{"compound": "CsBiH", "space_group": "No. 12", "method": "r2SCAN", "ΘD (elastic) [K]": 94.76}
{"compound": "TaW7", "space_group": "No. 65", "method": "PET-MAD-S 1.6 (machine-learned potential)", "ΘD (elastic) [K]": 326.7}
{"compound": "Cr2NiB2", "space_group": "No. 71", "method": "PBEsol", "ΘD (elastic) [K]": 827.8}
{"compound": "ZrTa2W8", "space_group": "No. 12", "method": "PBEsol", "ΘD (elastic) [K]": 329.1}
{"compound": "Mo4N3", "space_group": "No. 12", "method": "r2SCAN", "ΘD (elastic) [K]": 615.9}
{"compound": "Cu2SnTe3", "space_group": "No. 44", "system": "pressurized to 2 GPa", "method": "r2SCAN", "ΘD (elastic) [K]": 213.7}
{"compound": "ordered TiGa0.75Al0.25", "space_group": "No. 25", "system": "lattice parameters set to Zr4Ga3Al values", "method": "PBEsol", "ΘD (elastic) [K]": 338.3}
{"compound": "HfGe2", "space_group": "No. 63", "method": "PBEsol", "ΘD (elastic) [K]": 341.3}
{"compound": "NaGaBi", "space_group": "No. 12", "method": "PBEsol", "ΘD (elastic) [K]": 99.11}
{"compound": "RbKGe2H6", "space_group": "Pm", "method": "r2SCAN", "ΘD (elastic) [K]": 215.8}
{"compound": "Hf3NiN", "space_group": "No. 63", "method": "PBEsol", "ΘD (elastic) [K]": 366.6}
{"compound": "Zn3PbHg2S6", "space_group": "No. 1", "method": "PBEsol", "ΘD (elastic) [K]": 188.6}
{"compound": "Mg2Hg2SSe3", "space_group": "P3m1", "method": "r2SCAN", "ΘD (elastic) [K]": 187.5}
{"compound": "ordered AlP0.6As0.4", "space_group": "No. 5", "method": "GFN1-xTB (tight binding)", "ΘD (elastic) [K]": 411.6}
{"compound": "TiTa2W8", "space_group": "No. 12", "method": "PBEsol", "ΘD (elastic) [K]": 333.8}
{"compound": "CsRb3Gd4O8", "space_group": "R-3m", "method": "PBEsol", "ΘD (elastic) [K]": 329.7}
{"compound": "Ni3Cu3Sn2", "space_group": "No. 47", "method": "PBEsol", "ΘD (elastic) [K]": 323.2}
{"compound": "TaNb3Co2Si4", "space_group": "No. 5", "method": "PBEsol", "ΘD (elastic) [K]": 561.9}
{"compound": "Mg2Ga2O5", "space_group": "No. 194", "method": "PBEsol", "ΘD (elastic) [K]": 479.9}
{"compound": "Ca2Se3", "space_group": "No. 2", "method": "PBEsol", "ΘD (elastic) [K]": 241.8}
{"compound": "cubic RbMnCl3", "method": "r2SCAN", "ΘD (elastic) [K]": 278.0}
{"compound": "MnWN2", "space_group": "P63/mmc", "method": "r2SCAN", "remark": "doubtful", "ΘD (elastic) [K]": 521.1}
{"compound": "Ba2BiI", "space_group": "No. 166", "method": "PBEsol", "ΘD (elastic) [K]": 136.3}
{"compound": "Cd2MgWO6", "space_group": "No. 14", "method": "SevenNet-l3i5 (machine-learned potential)", "ΘD (elastic) [K]": 412.5}
{"compound": "Ba3Sr3SnPb2Ge3", "space_group": "No. 5", "method": "PBEsol", "ΘD (elastic) [K]": 191.8}
{"compound": "TiPtGe", "space_group": "No. 11", "method": "PBEsol", "ΘD (elastic) [K]": 297.7}
{"compound": "ZrRuIr2", "space_group": "No. 123", "method": "optB88-vdW", "ΘD (elastic) [K]": 375.8}
{"compound": "Mo2IrCu2Pt3", "space_group": "No. 25", "method": "PBEsol", "ΘD (elastic) [K]": 325.5}
{"compound": "BaZnPbGa2", "space_group": "No. 44", "method": "r2SCAN", "ΘD (elastic) [K]": 203.6}
{"compound": "CaB2O4", "space_group": "No. 66", "method": "r2SCAN", "ΘD (elastic) [K]": 770.9}
{"compound": "Mg3Hg2Se5", "space_group": "I-4m2", "method": "r2SCAN", "ΘD (elastic) [K]": 193.8}
{"compound": "ordered Ba0.75Ca0.25Te", "space_group": "No. 123", "method": "r2SCAN", "ΘD (elastic) [K]": 189.4}